First-principles data

compound & space group & theory & remark & result \\
\hline
NaLi2USe4 & I4/mmm & r2SCAN & - & first-neighbor distance r(U–Se) 2.64 angstrom; first-neighbor distance r(Li–Se) 2.83 angstrom; first-neighbor distance r(Na–Se) 2.84 angstrom \\
monoclinic AgNa2F4 & P2_1/c, no. 14 & r2SCAN & - & average Bader charge of Na 0.90 e; average Bader charge of Ag 1.20 e; average Bader charge of F -0.75 e \\
monoclinic WCuO3F2 & P2_1/m, no. 11 & r2SCAN & - & electron density-of-states effective mass 17 m0; Nc at room temperature 1.7e+21 per cm³; separation between the lowest conduction band and the next one of the same spin 0.00 eV; mh* 13 m0; valence band DOS mass 10 m0; NV (300 K) 8.4e+20 per cm³ \\
monoclinic CoAgKCl6 & C2, no. 5 & r2SCAN+U+rVV10 & - & electron band mass 16.00 m0 \\
trigonal Bi2LaLi3 & P-3m1, no. 164 & r2SCAN shifted to the HSE06 gap & - & static index of refraction (electronic only) 3.77; high-frequency dielectric constant 14.2; 589 nm refractive index 3.99; long-wavelength birefringence 0.032; double refraction for 589 nm light 0.447; direct absorption onset at α = 1 μm⁻¹ 1.10 eV \\
NaCaCl3 & R-3 & r2SCAN+rVV10 & - & me* in the ab plane 0.43 m0; effective electron mass in the c direction 0.47 m0 \\
orthorhombic IrCo2Nb & Cmcm, no. 63 & r2SCAN & - & fractional change in magnetic moment per fractional change in volume 2.75; bulk modulus −V(∂P/∂V) 218 GPa \\
trigonal PtBiRaO6 & P312, no. 149 & r2SCAN & - & O 2p orbital occupancy per atom 4.9; occupied O 2p band center relative to the valence band maximum -2.81 eV \\
orthorhombic La3Si4 & Immm, no. 71 & r2SCAN & - & density of states at the Fermi level 0.53 per eV per atom \\
triclinic Zn2MnAs2O8 & P-1, no. 2 & r2SCAN+U & - & Mn quadrupolar coupling constant CQ (absolute value) 106 MHz; highest zero-field quadrupole resonance frequency of the Mn nuclei 31.0 MHz; principal EFG component Vzz at the As site -3.85 ×10²¹ V/m²; quadrupole asymmetry parameter for arsenic 0.55; As quadrupolar coupling constant CQ (absolute value) 28.9 MHz; highest zero-field quadrupole resonance frequency of the As nuclei 15.2 MHz \\
monoclinic AgLaTe2 & P2_1/c, no. 14 & r2SCAN+SOC & - & spin splitting of the valence band 0.00 meV; valence-band spin-splitting coefficient α 0.00 eV Å; spin splitting of the conduction band 0.00 meV; linear spin-splitting coefficient of the conduction band 0.00 eV Å \\
trigonal ScMnLiCl6 & P-31c, no. 163 & r2SCAN+U & - & distance to the convex hull 30 meV atom⁻¹; ρ 2.71 g/cm³ \\
tetragonal AlPdSc2 & P4/mmm, no. 123 & r2SCAN & - & Sc 3d partial density of states at the Fermi level per eV per Sc atom 0.45; Pd 4d partial density of states at the Fermi level per eV per Pd atom 0.21; Al 3p partial density of states at the Fermi level per eV per Al atom 0.25 \\
orthorhombic AgMg5Y & Cmcm, no. 63 & r2SCAN & - & dip position in the reflection spectrum 430 nm; minimum reflectance of the dip 67 % \\
monoclinic Pt2PdLa2Ca2 & C2/m, no. 12 & r2SCAN & - & plasma energy ħω_p 2.86 eV; RMS Fermi velocity 4.16 ×10⁵ m/s; ρ0λ product 27.1 ×10⁻¹⁶ Ω m²; min. plasma freq. 2.48 eV; largest intraband plasma frequency 3.31 eV; electrical resistivity times electron mean free path (ρ·λ) for transport along the best axis 20.6 ×10⁻¹⁶ Ω m² \\
SrRhGe3 & I4mm & r2SCAN & - & L* 75; a* 12; colour coordinate b* 4; metric chroma C*ab 13 \\
CsLiUCl6 & P312 & r2SCAN+U shifted to the HSE06 gap & - & direct absorption onset at α = 1 μm⁻¹ 3.32 eV; computed optical absorption onset relative to Eg 0.03 eV; direct absorption onset at α = 10 μm⁻¹ 4.88 eV; direct optical absorption coefficient α at λ = 589 nm 0.00 per μm; ideal solar conversion efficiency of a 0.5 micron thick PV cell without phonon-assisted absorption 0.5 % \\
cubic Ti4Mn3LaO12 & Im-3, no. 204 & r2SCAN+U & - & reflectance at 450 nm 17 %; reflectance at 550 nm 19 %; reflectance at 633 nm 18 %; reflectance at 650 nm 18 % \\
tetragonal DyB2C2 & P4/mbm, no. 127 & r2SCAN & - & first-neighbor distance r(B–C) 1.52 angstrom; first-neighbor distance r(Dy–C) 2.68 angstrom \\
orthorhombic tellurium(IV) oxide & Pmc2_1, no. 26 & r2SCAN+rVV10 & - & mean Bader atomic volume of tellurium 17.1 Å³; mean Bader atomic volume of oxygen 14.0 Å³ \\
tetragonal Lu2Ba3O5Se & P4/mmm, no. 123 & r2SCAN shifted to the HSE06 gap & - & static index of refraction (electronic only) 2.08; high-frequency dielectric constant 4.34; 589 nm refractive index 2.14; long-wavelength birefringence 0.043; double refraction for 589 nm light 0.052; Abbe coefficient 24 \\
orthorhombic Au4Sr4Ba3 & Immm, no. 71 & r2SCAN & metallic, and in good metals electrons carry most of the heat & Pugh's ductility index (B/G) 3.05; longitudinal speed of sound 2.43 km/s; speed of sound (transverse waves) 1.16 km/s; average sound speed v_avg 1.31 km/s; Debye temperature TD 117 K; κ_min 0.24 W/m·K \\
orthorhombic NiTaSe3 & Ama2, no. 40 & r2SCAN+rVV10 & - & first-neighbor distance r(Ni–Se) 2.30 angstrom; first-neighbor distance r(Ta–Se) 2.48 angstrom \\
BaCa2Mg & I4/mmm & r2SCAN & - & mean Bader atomic volume of barium 38.0 Å³; mean Bader atomic volume of calcium 40.7 Å³; mean Bader atomic volume of magnesium 50.8 Å³ \\